Task: estimate the LC-ωPBE-D3(BJ)/SMD//B3LYP-D4 result for Si–O bond cleavage in Si(OSiH₃)(OH)₂-OSiH₃ (a cluster model of SiO₂) by HF in aqueous solution (1 further explicit water, etchant at 1 mol/L, associative path) (remark: this method missed its lab check; the change with temperature is unreliable).
Answer: log10 of the Eyring rate per bond in s⁻¹ (80 °C, 1 mol/L of etchant) -1.0

Q: What does DLPNO-CCSD(T)/CBS//B3LYP-D4 plus ωB97M-V/SMD solvation give for hydrolysis of the Si–N bond in the silicon nitride cluster model Si(NH₂)₂F-NHSiH₃ by water in aqueous solution (associative reaction in pure water with 2 more waters included explicitly) (remark: this method missed its lab check; the change with temperature is unreliable; ωB97M-V's Si-N barriers are far below those from measured etch rates)?
A: The log10 of the Eyring rate per bond in s⁻¹ (80 °C, in pure water) is -0.7 and the log10 of the Eyring rate per bond in s⁻¹ (160 °C, in pure water) is -0.2.

Task: estimate the PBE0-D3(BJ)/SMD//B3LYP-D4 result for water-induced Si–O bond rupture in the HSQ model compound SiH₂(OH)–OSiH₃ in aqueous media (associative reaction in pure water with 3 more waters included explicitly) (remark: this method missed its lab check; the change with temperature is unreliable).
Answer: log10 of the Eyring rate per bond in s⁻¹ (80 °C, in pure water) -0.1 and log10 of the Eyring rate per bond in s⁻¹ (160 °C, in pure water) 0.6

Task: estimate the LC-ωPBE-D3(BJ)/SMD//B3LYP-D4 result for the aqueous cleavage of the Si-O bond of Si(OH)2-O in the ring Si(OH)2O(SiH2O)3 (a cluster model of SiO2) by H3PO4 (3 additional explicit water molecules, 1 M etchant, associative mechanism) (remark: this method missed its lab check; the change with temperature is unreliable).
Answer: log10 of the Eyring rate per bond in s⁻¹ (80 °C, 1 mol/L of etchant) 0.9 and log10 of the Eyring rate per bond in s⁻¹ (160 °C, 1 mol/L of etchant) 0.9

Task: estimate the LC-ωPBE-D3(BJ)/SMD//B3LYP-D4 result for water-induced Si–O bond scission in aqueous Si(OH)₂F-OSi(OH)₃ (a molecular model of SiO₂) (associative reaction in pure water with 3 more waters included explicitly) (remark: this method missed its lab check; the change with temperature is unreliable).
Answer: log10 of the Eyring rate per bond in s⁻¹ (80 °C, in pure water) 3.4 and log10 of the Eyring rate per bond in s⁻¹ (160 °C, in pure water) 3.4

Task: estimate the r²SCAN-D4/SMD//B3LYP-D4 result for acidic Sn–O hydrolysis (cluster: Sn(OH)₃-OSn(OH)₃, model for: SnO₂, etchant: aq. H₃O⁺) (1 further explicit water, etchant at 1 mol/L, hydrolysis) (remark: this method missed its lab check; the change with temperature is unreliable; the metal has fewer neighbors than in many solids, so may react far more easily than its film; the metal may hold too few waters; with so few waters the separated reactants lie too high, so the etchant seems too reactive; ωB97M-V's barriers on metals are below measured ones; forms with a further bridge, which can be much lower, were left out).
Answer: log10 of the Eyring rate per bond in s⁻¹ (80 °C, 1 mol/L of etchant) 7.0 and log10 of the Eyring rate per bond in s⁻¹ (160 °C, 1 mol/L of etchant) 8.1

Q: What does r²SCAN-D4/SMD//B3LYP-D4 give for the aqueous cleavage of the Ge-Ge bond of GeH3-GeH3 (a cluster model of germanium) by OH⁻ (3 further explicit waters, etchant at 1 mol/L, direct path with no adduct) (remark: this method missed its lab check; the change with temperature is unreliable; ωB97M-V's barriers for Ge and SiGe are far above those from measured etch rates)?
A: The log10 of the Eyring rate per bond in s⁻¹ (80 °C, 1 mol/L of etchant) is -2.2.

Task: estimate the DLPNO-CCSD(T)/CBS//B3LYP-D4 plus ωB97M-V/SMD solvation result for the wet chemical oxidation of the Si-Ge bond in SiGe (cluster model SiH₂(GeH₃)-GeH₃) by HO₂⁻ in water (1 M etchant, +3 explicit H2O, multi-step oxidation) (remark: this method missed its lab check; the change with temperature is unreliable; ωB97M-V's barriers for Ge and SiGe are far above those from measured etch rates).
Answer: log10 of the Eyring rate per bond in s⁻¹ (80 °C, 1 mol/L of etchant) 4.8

Task: estimate the r²SCAN-D4/SMD//B3LYP-D4 result for the aqueous cleavage of the Si-F bond of Si(OH)3-F by water (helped by NH4⁺) (3 additional explicit water molecules, 1 M etchant, associative mechanism) (remark: this method missed its lab check; the change with temperature is unreliable).
Answer: log10 of the Eyring rate per bond in s⁻¹ (80 °C, 1 mol/L of etchant) 1.7

Task: estimate the LC-ωPBE-D3(BJ)/SMD//B3LYP-D4 result for the aqueous cleavage of the Si-O bond of Si(OPO(OH)2)(OSiH3)2-OSiH3 (a cluster model of SiO2) by water (helped by H3PO4) (3 additional explicit water molecules, 1 M etchant, associative mechanism) (remark: this method missed its lab check; the change with temperature is unreliable).
Answer: log10 of the Eyring rate per bond in s⁻¹ (80 °C, 1 mol/L of etchant) 5.5 and log10 of the Eyring rate per bond in s⁻¹ (160 °C, 1 mol/L of etchant) 4.7

Q: What does r²SCAN-D4/SMD//B3LYP-D4 give for Ga-O bond cleavage by HCl in aqueous solution in Ga(OH)₂(H₂O)-OIn(OH)₂(H₂O) (a cluster model for In, Ga, Zn or Sn oxides such as IGZO or ITO) (explicit solvation by 3 extra waters, 1 molar etchant in preassociated form, bond from metal to entering group formed first) (remark: this method missed its lab check; the change with temperature is unreliable; rough, as its top isn't a saddle; the metal has fewer neighbors than in many solids, so may react far more easily than its film; the metal may hold too few waters; ωB97M-V's barriers on metals are below measured ones; forms with a further bridge, which can be much lower, were left out)?
A: The log10 of the Eyring rate per bond in s⁻¹ (80 °C, 1 mol/L of preassociated etchant) is 8.6.

Task: estimate the PBE0-D3(BJ)/SMD//B3LYP-D4 result for Ga–As bond cleavage in GaCl₂(H₂O)-AsH₂ (a cluster model of GaAs) by HCl in aqueous solution (explicit solvation by 3 extra waters, 1 molar etchant in preassociated form, bond from metal to entering group formed first) (remark: this method missed its lab check; the change with temperature is unreliable; the metal has fewer neighbors than in many solids, so may react far more easily than its film; the metal may hold too few waters; ωB97M-V's barriers on metals are below measured ones).
Answer: log10 of the Eyring rate per bond in s⁻¹ (80 °C, 1 mol/L of preassociated etchant) 5.1